rhombohedral magnesium cobalt chromium sulfide Mg2CoCr3S8 (space group R-3m) was studied in r2SCAN, where its magnitude of the Co quadrupole coupling constant equals 4.98 MHz, its highest Co NQR frequency equals 1.07 MHz, its principal EFG component Vzz at the Cr site equals -1.39 ×10²¹ V/m², its quadrupole asymmetry parameter for chromium equals 0.86, its magnitude of the Cr quadrupole coupling constant equals 5.04 MHz and its highest Cr NQR frequency equals 2.81 MHz.
Within r2SCAN, monoclinic calcium gallium arsenide CaGa2As2 (space group P2/m) is found to have a conduction-band effective mass of 0.23 m0.
Within r²SCAN+rVV10 shifted to the HSE06 gap, triclinic rubidium lithium niobium sulfide Rb2LiNbS4 (space group P-1) is found to have a direct absorption onset at α = 1 μm⁻¹ of 3.40 eV, a calculated absorption onset relative to the band gap of 0.15 eV, a direct absorption onset at α = 10 μm⁻¹ of 3.51 eV, an α_dir(589 nm) of 0.00 per μm and an ideal PCE at 0.5 μm absorber thickness (direct transitions only) of 1.7 %.
tetragonal calcium scandium chromium oxide CaScCr2O8 (space group I-4m2) was studied in r²SCAN+U, where its mean atoms-in-molecules (AIM) charge on Ca equals 1.63 e, its mean atoms-in-molecules (AIM) charge on Sc equals 2.18 e, its mean atoms-in-molecules (AIM) charge on Cr equals 2.16 e and its mean atoms-in-molecules (AIM) charge on O equals -1.02 e.